Simulation summary

At the DFT-PBE level, monoclinic VTa3O10 (Pm, monoclinic) (uniaxially strained by -1% along [010]) shows a maximum first-shell bond length around oxygen of 2.222 Å and an average strain perpendicular to the loading direction of 0.300 %. At the DFT-PBEsol level, brookite (TiO2) shows a maximum first-shell bond length around oxygen of 2.052 Å. At the PBE+D3(BJ) level, orthorhombic AuO2 (Cmcm, orthorhombic) shows a maximum first-shell bond length around oxygen of 1.988 Å. According to DFT-PBEsol, monoclinic WRb2O4 (C2/m, monoclinic) (+1.5% equibiaxial strain in (001)) has a maximum first-shell bond length around oxygen of 1.785 Å and an out-of-plane strain ε⊥ for the (001) orientation of -0.685 %. At the DFT-PBEsol level, orthorhombic Ti2HfSr3O9 (Cmmm, orthorhombic) (-2% equibiaxial strain in (001)) shows a maximum first-shell bond length around oxygen of 2.014 Å and an out-of-plane strain ε⊥ for the (001) orientation of 1.101 %. At the DFT-PBE level, WVO4 (Cmmm) (-0.5% uniaxial strain along [010]) shows a maximum first-shell bond length around oxygen of 2.023 Å and an average strain perpendicular to the loading direction of 0.101 %. At the DFT-PBEsol level, Mg4SnZnO6 (P2/m) (at 4 GPa) shows a maximum first-shell bond length around oxygen of 2.383 Å and a volumetric strain of -2.635 %. At the DFT-PBEsol level, monoclinic ZnCd2MgO4 (Pm, monoclinic) (+3.6% equibiaxial strain in (001)) shows a maximum first-shell bond length around oxygen of 2.225 Å and an out-of-plane strain ε⊥ for the (001) orientation of -4.017 %. At the DFT-PBE level, orthorhombic NbInPb2O6 (Amm2, orthorhombic) (-1% equibiaxial strain in (100)) shows a maximum first-shell bond length around oxygen of 2.656 Å and an out-of-plane strain ε⊥ for the (100) orientation of 0.744 %. According to DFT-PBEsol, sillimanite (Al2SiO5) (Pnma) (-3% biaxial strain in the (100) plane) has a maximum first-shell bond length around oxygen of 1.966 Å and an out-of-plane strain ε⊥ for the (100) orientation of 3.188 %. At the DFT-PBE level, orthorhombic BiSbO4 (Cmmm, orthorhombic) (at 12 GPa) shows a maximum first-shell bond length around oxygen of 2.066 Å and a volumetric strain of -7.137 %. According to DFT-r2SCAN, Rh2O3(III)-type In2O3 has a maximum first-shell bond length around oxygen of 2.278 Å. According to DFT-PBEsol, orthorhombic TaBiSr2O6 (Pmm2, orthorhombic) (at 4 GPa) has a maximum first-shell bond length around oxygen of 2.356 Å and a volumetric strain of -5.710 %. According to DFT-PBE, Pb2OFCl (Cmme) (+2.4% biaxial strain in the (001) plane) has a maximum first-shell bond length around oxygen of 2.352 Å and an out-of-plane strain ε⊥ for the (001) orientation of -1.059 %. At the DFT-PBE level, orthorhombic Ti2ZrPb3O9 (Cmm2, orthorhombic) shows a maximum first-shell bond length around oxygen of 2.103 Å. According to DFT-PBEsol, monoclinic ZrHfO4 (P21, monoclinic) (+3.6% equibiaxial strain in (010)) has a maximum first-shell bond length around oxygen of 2.333 Å and an out-of-plane strain ε⊥ for the (010) orientation of -2.990 %.